According to r2SCAN+rVV10, ammonium fluoride (P-43m) has a formation energy per atom of -0.96 eV per atom. When NH4F (solid, P63mc) is measured, the formation enthalpy is -464 kJ/mol (298 K).
At the r2SCAN+rVV10 level, Co1 O2 Rb1 (Cmce) shows a formation energy per atom of -1.47 eV per atom.
At the r2SCAN+U level, Li6 Ni13 O32 Si6 (P-1) shows a formation energy per atom of -1.90 eV per atom.
At the r²SCAN level, Li5Cr2RuO8 (C2) shows a formation energy per atom of -2.09 eV per atom.
According to r²SCAN, Li5 Lu1 Nd4 S8 Se2 (P1) has a formation energy per atom of -2.00 eV per atom.
At the r2SCAN+rVV10 level, NdNbO4 (Cmc21) shows a formation energy per atom of -3.38 eV per atom.
At the r2SCAN+U level, Ba1 F6 Mo1 (Fm-3m) shows a formation energy per atom of -3.30 eV per atom.
According to r²SCAN, sodium lutetium sulfide (I4_1/amd) has a formation energy per atom of -2.06 eV per atom.